DFT results

Formula; System; Functional; Remark; Result
bare (0001) face of ruthenium; "tetrakis(dimethylamido)hafnium adsorbed on a full inhibitor layer of benzotriazole (bound by benzotriazole → C6H5N3*; 1.9 per nm²), less one molecule per cell,, 1.57 nm² supercell"; transition-state theory on optB88-vdW//r2SCAN+rVV10; "not checked against measurements; with estimated vibrations"; "activation energy for molecular desorption from the Arrhenius equation at 250 °C 2.17 eV; log10 of the rate coefficient for molecular desorption in s⁻¹ at 150 °C -2.3; log10 of the rate coefficient for molecular desorption in s⁻¹ at 250 °C 2.7; log10 of the rate coefficient for molecular desorption in s⁻¹ at 350 °C 6.0"
amorphous HfO2 with 6.7×10¹⁴ OH/cm²; "H2 adsorbed on a full inhibitor layer of bis(dimethylamino)dimethylsilane (bound by SiMe2(NMe2)2 + H* → SiC4H12N* + C2H7N; 1.7 per nm²), 1.19 nm² supercell"; transition-state theory on optB88-vdW//r2SCAN+rVV10; "r2SCAN+rVV10 missed its lab check on layers' densities and losses; one patch of a glass that a learned potential made"; "activation energy for molecular desorption from the Arrhenius equation at 250 °C 0.00 eV; log10 of the rate coefficient for molecular desorption in s⁻¹ at 150 °C 11.9; log10 of the rate coefficient for molecular desorption in s⁻¹ at 250 °C 11.9; log10 of the rate coefficient for molecular desorption in s⁻¹ at 350 °C 11.9; log10 of the rate coefficient for molecular desorption in s⁻¹ at 450 °C 11.9"
bare (110) face of molybdenum; "Mo(CO)6 adsorbed on a full inhibitor layer of butyl(dimethylamino)dimethylsilane (bound by SiMe2(nBu)(NMe2) → SiC8H20N* + ½ H2; 2.0 per nm²), 1.54 nm² supercell"; transition-state theory on optB88-vdW//r2SCAN+rVV10; "not checked against measurements; with estimated vibrations"; "activation energy for molecular desorption from the Arrhenius equation at 250 °C 0.57 eV; log10 of the rate coefficient for molecular desorption in s⁻¹ at 150 °C 9.6; log10 of the rate coefficient for molecular desorption in s⁻¹ at 250 °C 11.0; log10 of the rate coefficient for molecular desorption in s⁻¹ at 350 °C 11.8"
non-crystalline Si3N4 with 4.3 surface NH2 and 4.3 surface NH per square nanometer; "dichlorobis(cyclopentadienyl)hafnium adsorbed on a full inhibitor layer of acetic acid (bound by AcOH + NH2* → C2H3O2* + NH3; 4.3 per nm²), less one molecule per cell,, 1.16 nm² supercell"; transition-state theory on r2SCAN+rVV10; "not checked against measurements; one patch of a glass that a learned potential made; the slab has a lower form; with estimated vibrations"; "activation energy for molecular desorption from the Arrhenius equation at 250 °C 0.94 eV; log10 of the attempt frequency for molecular desorption in s⁻¹ at 250 °C 17.6; log10 of the rate coefficient for molecular desorption in s⁻¹ at 150 °C 6.5; log10 of the rate coefficient for molecular desorption in s⁻¹ at 250 °C 8.6; log10 of the rate coefficient for molecular desorption in s⁻¹ at 350 °C 10.1"
amorphous SiO2 with 4.1 OH per nm²; "pentakis(dimethylamido)tantalum adsorbed on a full inhibitor layer of bis(dimethylamino)dimethylsilane (bound by SiMe2(NMe2)2 + H* → SiC4H12N* + C2H7N; 2.1 per nm²), less one molecule per cell,, 1.45 nm² cell"; transition-state theory on r2SCAN+rVV10; "not checked against measurements; one patch of a glass that a learned potential made; the reference layer relaxed to a lower form; the slab has a lower form; with estimated vibrations"; "activation energy for molecular desorption from the Arrhenius equation at 250 °C 0.73 eV; log10 of the attempt frequency for molecular desorption in s⁻¹ at 250 °C 19.6; log10 of the rate coefficient for molecular desorption in s⁻¹ at 150 °C 10.9; log10 of the rate coefficient for molecular desorption in s⁻¹ at 250 °C 12.6"
bare (110) face of tungsten; benzaldehyde adsorbed, 1.13 nm² supercell; transition-state theory on optB88-vdW//r2SCAN+rVV10; not checked against measurements; "activation energy for molecular desorption from the Arrhenius equation at 250 °C 3.92 eV; log10 of the rate coefficient for molecular desorption in s⁻¹ at 150 °C -26.7; log10 of the rate coefficient for molecular desorption in s⁻¹ at 250 °C -17.8; log10 of the rate coefficient for molecular desorption in s⁻¹ at 350 °C -11.7; log10 of the rate coefficient for molecular desorption in s⁻¹ at 450 °C -7.4"
Si0.5Ge0.5(100), with OH on each dimer's Si and H on its Ge, on alternate sides of the row; aniline adsorbed, 1.22 nm² supercell; transition-state theory on rev-vdW-DF2//r2SCAN+rVV10; "not checked against measurements; one random arrangement of the alloy"; "activation energy for molecular desorption from the Arrhenius equation at 250 °C 0.61 eV; log10 of the rate coefficient for molecular desorption in s⁻¹ at 150 °C 10.2; log10 of the rate coefficient for molecular desorption in s⁻¹ at 250 °C 11.6; log10 of the rate coefficient for molecular desorption in s⁻¹ at 350 °C 12.6"
amorphous Ta2O5 with 4.7×10¹⁴ OH/cm²; aniline adsorbed, 1.27 nm² supercell; transition-state theory on HSE06-D3(BJ)//r2SCAN+rVV10; "not checked against measurements; one patch of a glass that a learned potential made; the slab has a lower form"; "activation energy for molecular desorption from the Arrhenius equation at 250 °C 1.49 eV; log10 of the rate coefficient for molecular desorption in s⁻¹ at 150 °C 0.3; log10 of the rate coefficient for molecular desorption in s⁻¹ at 250 °C 3.7; log10 of the rate coefficient for molecular desorption in s⁻¹ at 350 °C 6.0; log10 of the rate coefficient for molecular desorption in s⁻¹ at 450 °C 7.6"
bare (111) face of copper; SiH2I2 adsorbed, 0.88 nm² supercell; transition-state theory on r2SCAN+rVV10; the adsorbed molecule has a nearly broken bond; "activation energy for molecular desorption from the Arrhenius equation at 250 °C 2.47 eV; log10 of the attempt frequency for molecular desorption in s⁻¹ at 250 °C 16.5; log10 of the rate coefficient for molecular desorption in s⁻¹ at 150 °C -12.9; log10 of the rate coefficient for molecular desorption in s⁻¹ at 250 °C -7.3; log10 of the rate coefficient for molecular desorption in s⁻¹ at 350 °C -3.5; log10 of the rate coefficient for molecular desorption in s⁻¹ at 450 °C -0.7"
amorphous Al2O3 with 7.2×10¹⁴ OH/cm²; "MoCl5 adsorbed on a full inhibitor layer of ethanol (bound by EtOH + OH* → C2H5O* + H2O; 5.4 per nm²), less one molecule per cell,, 1.11 nm² supercell"; transition-state theory on optB88-vdW//r2SCAN+rVV10; "not checked against measurements; one patch of a glass that a learned potential made; the slab has a lower form; with estimated vibrations"; "activation energy for molecular desorption from the Arrhenius equation at 400 °C 1.00 eV; log10 of the rate coefficient for molecular desorption in s⁻¹ at 250 °C 9.8; log10 of the rate coefficient for molecular desorption in s⁻¹ at 400 °C 12.0"
pristine TiN(100); butanal adsorbed, 1.16 nm² supercell; transition-state theory on rev-vdW-DF2//r2SCAN+rVV10; not checked against measurements; "activation energy for molecular desorption from the Arrhenius equation at 250 °C 1.13 eV; log10 of the rate coefficient for molecular desorption in s⁻¹ at 150 °C 5.1; log10 of the rate coefficient for molecular desorption in s⁻¹ at 250 °C 7.7; log10 of the rate coefficient for molecular desorption in s⁻¹ at 350 °C 9.4; log10 of the rate coefficient for molecular desorption in s⁻¹ at 450 °C 10.7"